Simulation summary

Task: estimate the r2SCAN meta-GGA result for Sn$_4$NiPd (#123) (under 2 GPa pressure).
Answer: calculated band gap 0.00 eV

Q: What does HLE17 give for MgSrSbH (#156)?
A: The calculated smallest direct gap is 2.626 eV.

Task: estimate the DFT (PBEsol) result for MnCuLaGe$_2$ (#119).
Answer: density of states within about 0.2 eV of the Fermi level 0.525 states/eV per atom, spin polarisation near the Fermi level -26.19 % and largest spin moment on one atom 3.036 μB

Task: estimate the DFT (PBEsol) result for Y$_4$TeSe$_3$F$_4$ (#8) (remark: doubtful).
Answer: mean electron effective mass 0.49 electron masses

Task: estimate the DFT (PBEsol) result for PbIn$_2$BaCl$_6$ (#146) (using the SrIn$_2$PbCl$_6$ cell parameters).
Answer: mean distance to the nearest neighbour 2.905 Å and mean distance from the Ba site to its 6 nearest neighbours 2.993 Å

Task: estimate the DFT-LDA result for In$_3$Hg$_2$Au$_3$Te$_8$ (#81) (remark: doubtful: it includes the strain energy of another functional's geometry).
Answer: formation energy -0.14 eV per atom

Q: What does SevenNet-0 (machine-learned potential) give for VAgBaNaSe$_4$ (#82)?
A: The bulk modulus is 30 GPa.

Q: What does r2SCAN meta-GGA give for Co$_6$LiP$_4$ (#187)?
A: The volume is 10.9 Å³ per atom.

Task: estimate the OFR2 result for Al$_2$Co$_7$ (#164).
Answer: density of states within about 0.2 eV of the Fermi level 1.002 states/eV per atom, spin polarisation near the Fermi level -68.46 % and largest spin moment on one atom 1.712 μB

Q: What does r2SCAN meta-GGA give for PdAu$_6$ (#123)?
A: The density is 16.56 g/cm³, the mean distance to the nearest neighbour is 2.805 Å, the lattice constant a is 4.004 Å, the lattice constant c is 8.057 Å and the mean distance from the Pd site to its 12 nearest neighbours is 2.868 Å.

Task: estimate the DFT-LDA result for MgBa$_2$ (#139) (using the Ba$_2$Al cell parameters) (remark: doubtful: it relaxed to a cell whose proportions differ from the given one's by over 8%; without LO-TO splitting).
Answer: highest zone-center phonon frequency 191 cm⁻¹

Q: What does DFT (PBEsol) give for BaAgSeF (P4/nmm)?
A: The lowest optical phonon at the zone centre (negative if imaginary) is 54.53 cm⁻¹.

Q: What does r²SCAN+rVV10 give for La3Tl3S3TeSe2 (Cm) (+1.8% shear strain between [100] and [010])?
A: The energy relative to the unstrained cell is 0.767 meV/atom and the shear stress is 0.438 GPa.

Task: estimate the r2SCAN meta-GGA result for BiSnIn$_2$Cu (#156).
Answer: lattice constant a 4.360 Å, lattice constant c 7.799 Å, density 8.029 g/cm³ and mean distance to the nearest neighbour 2.774 Å

Q: What does mTASK give for ordered Cd$_{0.25}$Zn$_{0.75}$S$_{0.75}$Te$_{0.25}$ (#8) ([100] axis strained uniaxially by +1.5%)?
A: The calculated smallest direct gap is 1.755 eV.

Task: estimate the r2SCAN meta-GGA result for CuSrSb (#187).
Answer: volume 26.4 Å³ per atom

Q: What does DFT-LDA give for Ir$_7$Fe (#225) (remark: not the ground state; doubtful)?
A: The volume is 13.5 Å³ per atom.

Q: What does PET-OMat-S (machine-learned potential) give for chalcopyrite AlCuTe$_2$?
A: The formation energy is -0.34 eV per atom.

Q: What does SevenNet-0 (machine-learned potential) give for Zn2C (P63/mmc) (remark: without LO-TO splitting)?
A: The highest zone-center phonon frequency is 419 cm⁻¹.

As measured, unstrained PbO2 (β, P42/mnm) has an optical gap of 1.7 eV.
Q: What does DFT (PBEsol) give for PbO2 (I4/m) (-4.5% uniaxial strain along [110])?
A: The calculated band gap is 0.45 eV.

Task: estimate the mBJ result for BiAuO$_4$ (#82) (remark: doubtful).
Answer: hole mass (harmonic mean over directions) 2.591 m_e

Task: estimate the HSE12s result for Ta$_3$S$_2$ (#139).
Answer: calculated band gap 0.00 eV

Q: What does r²SCAN+SOC give for Au$_4$Pd$_6$LaSr (#71)?
A: The energy of mixing from SrPd3Au2 and LaPd3Au2 in the P6/mmm structure is -6.070 meV/atom.

Q: What does r2SCAN meta-GGA give for ordered Ba$_{0.5}$Sr$_{0.5}$CO$_3$ (#6)?
A: The mean electronic relative permittivity is 2.645 and the long-wavelength refractive index (mean over directions) is 1.627.

Task: estimate the HSE06 hybrid DFT result for ordered SnSi$_{1.5}$Ge$_{0.5}$C$_2$ (#160) (under 1.5 GPa pressure).
Answer: calculated band gap 0.00 eV

Task: estimate the r2SCAN meta-GGA result for Sc$_3$Se$_2$P$_2$ (#12).
Answer: volume 22.1 Å³ per atom

Q: What does r2SCAN meta-GGA give for AgNiZr$_2$ (#225)?
A: The density is 7.934 g/cm³, the mean distance to the nearest neighbour is 2.873 Å, the lattice constant a is 6.636 Å and the mean distance from the Zr site to its 8 nearest neighbours is 2.873 Å.

Task: estimate the DFT (PBEsol) result for In$_5$AsP$_2$SO$_2$ (#25).
Answer: volume 24.8 Å³ per atom

Q: What does r²SCAN+D3(BJ)-ATM give for Zn3Ga3SbAs2S3 (Cm)?
A: The mean electron effective mass is 0.15 electron masses.

Task: estimate the r2SCAN meta-GGA result for ZnCd$_2$CaO$_4$ (#74).
Answer: formation energy -1.77 eV per atom

Task: estimate the DFT (PBEsol) result for AlBNAs (#25) (using the AlBNP cell parameters).
Answer: lowest optical phonon at the zone centre (negative if imaginary) 197.8 cm⁻¹

Task: estimate the r²SCAN0 result for AlGa$_2$P$_3$ (#156) ((0001)-plane biaxial strain: -1%).
Answer: calculated band gap 3.03 eV